First-principles data

HSE06 run on ordered Si₀.₅Sn₀.₅ in P6₃mc, biaxially strained by -1.5% in the (0001) plane, cell otherwise fixed finished: calculated Eg (direct) = 1.144 eV, strain energy Es = 6.608 meV atom⁻¹, average in-plane stress (tensile positive) = -2.693 GPa
PBEsol run on NbTiCAs in P6₃mc finished: calculated E_gap = 0.00 eV
PBEsol run on Li₂Ca₂SeTeF₂ in P4mm finished: elastic stiffness constant C33 = 77.25 GPa, elastic stiffness constant C44 = 29.28 GPa, Poisson's ratio (Voigt–Reuss–Hill average) = 0.255, longitudinal wave speed cL in a polycrystal = 4.783 km/s, speed of sound (shear waves, polycrystal) = 2.742 km/s, elastic Debye temperature θD = 346.1 K
PBEsol run on AlHf₂ in I4/mcm (remark: without LO-TO splitting) finished: highest Γ-point phonon frequency = 424 cm-1
M11 run on Al2Ge2O7 in C2/m finished: calculated E_gap = 11.85 eV
HSE06 run on CrB-type VB in Cmcm, (100)-plane biaxial strain: +1.2% finished: density of states within about 0.2 eV of the Fermi energy = 0.220 states/eV per atom, ⟨vF⟩ = 4.866 10⁵ m/s, strain energy Es = 5.403 meV atom⁻¹, average in-plane stress (tensile positive) = 8.067 GPa
HSE06 run on Pb₂TeI₂ in R3̄m finished: calculated E_gap = 2.01 eV
rev-vdW-DF2 run on AlB2-type ZrB2 in P6/mmm finished: density of states within about 0.2 eV of the Fermi energy = 0.102 states/eV per atom
LDA run on SrTl2Sb2 in R-3m (remark: doubtful: it includes the strain energy of another functional's geometry) finished: formation energy per atom = -0.32 eV atom⁻¹
r2SCAN run on Ca6Te2S3Se in C2, on the lattice of Sr6Te2S3Se finished: calculated E_gap = 2.52 eV
HISS run on Sn₂TiS₃Se₃ in R3 finished: calculated E_gap = 1.04 eV
WC run on PtCs₂F₄Cl₂ in I4/mmm finished: me* = 0.71 m_e